Simulation summary

[vdW-DF-cx] Hf2ZrVS8 [P2/m], P substituting for S (next to 2 Hf and 1 V), 1 in 16 (remark: doubtful: it includes the strain energy of another functional's geometry): substitution energy = 2.13 eV
[r²SCAN+SOC] tetragonal HfTiAuCu [P4mm], (110)-oriented surface, film thickness 11.6 Å: calculated band gap = 0.00 eV
[r²SCAN+rVV10] CoAgCu [C2/m], (110) surface, 10.1 Å film: density of states within about 0.2 eV of the Fermi level = 0.472 states/eV per atom, spin polarisation near the Fermi level = -42.49 %, largest spin moment on one atom = 2.066 μB
[DFT (r2SCAN)] rhombohedral PdAu8Zn6 [R-3]: calculated band gap = 0.00 eV